DFT results

Crystal, System, Method, Remark, Mean optical permittivity
"Si-Ce co-doped m-Hf₀.₅Zr₀.₅O₂ (P21/c), 3.12 cat% Si and 3.12 cat% Ce", "zero pressure, one Hf₁₅Zr₁₅SiCeO₆₄ SQS", GGA-PBEsol, not checked against measurements, 5.13
Hf₀.₅Zr₀.₅O₂ in the monoclinic P21/c phase with cation-site fractions of 6.25% La and 6.25% Y and a compensating O-site vacancy fraction of 3.12%, "zero pressure, one Hf₁₄Zr₁₄La₂Y₂O₆₂ SQS", HSE, not checked against measurements, 4.30
"La-Mo co-doped m-HfO₂ (P21/c), 12.5 cat% La and 6.25 cat% Mo", "zero pressure, one Hf₂₆La₄Mo₂O₆₄ SQS", HSE, not checked against measurements; the monoclinic phase is strongly distorted, 4.34
tetragonal P42/nmc Hf₀.₅Zr₀.₅O₂ co-doped with Sc on 6.25% of cation sites and Cl on 3.12% of anion sites, "zero pressure, one Hf₁₅Zr₁₅Sc₂O₆₂Cl₂ SQS", GGA-PBEsol, "not checked against measurements; the tetragonal cell is distorted, and is tetragonal only on average", 5.32
"HfO₂, tetragonal, S.G. P42/nmc, cation sites 6.25% La and 3.12% W", "zero pressure, one Hf₂₉La₂WO₆₄ SQS", GGA-PBEsol, "not checked against measurements; the tetragonal cell is distorted, and is tetragonal only on average", 5.20
"Hf₀.₅Zr₀.₅O₂ (polar orthorhombic, No. 29) doped with La and W on 6.25% and 3.12% of the cation sites respectively", "zero pressure, one Zr₁₅Hf₁₄La₂WO₆₄ SQS", r²SCAN+rVV10, not checked against measurements, 4.95
"P42/nmc-phase ZrO₂ whose cation sites are 12.5% Ga and whose O sites are 3.12% vacant, the vacancies compensating the dopant", "epitaxial constraint: polar phase (111), biaxial strain 0%, orientation of lowest energy for this phase, 1 SQS, Zr₂₈Ga₄O₆₂", r²SCAN, "not checked against measurements; the tetragonal cell is distorted, and is tetragonal only on average", 4.90
"Al-P co-doped m-HfO₂ (P21/c), 3.12 cat% Al and 3.12 cat% P", "zero pressure, one Hf₃₀AlPO₆₄ SQS", r²SCAN, not checked against measurements, 4.45
"Sc-Mo co-doped m-HfO₂ (P21/c), 6.25 cat% Sc and 3.12 cat% Mo", "zero pressure, one Hf₂₉Sc₂MoO₆₄ SQS", HSE, not checked against measurements, 4.35
"Ge-Ce co-doped m-Hf₀.₅Zr₀.₅O₂ (P21/c), 3.12 cat% Ge and 3.12 cat% Ce", "zero pressure, one Hf₁₅Zr₁₅GeCeO₆₄ SQS", GGA-PBEsol, not checked against measurements, 5.19